Simulation summary

| Compound | Functional | Dopant supersaturation [eV] |
|---|---|---|
| ZnTe grown in a hydrogen ambient (10^−1 bar, 1000 °C, anion share 1) with Ag at a doping level of 10^20.7 cm⁻³ and given a post-growth anneal at 500 °C | HSE (33% exact exchange) defect and phase energies in mass action | 0.166 |
| Cu2O with 10^17.5 nitrogen dopant atoms per cubic centimetre, synthesized at 1100 °C with the anion share set to 1 | VASP (PBEsol with hybrid band edges) | 0.419 |
| Zn-doped (10^19.6 cm⁻³) GaAs alloyed with 40% GaP and grown at 600 °C with an anion share of 0.7 | HSE (33% exact exchange) defect energies in mass action | 0.171 |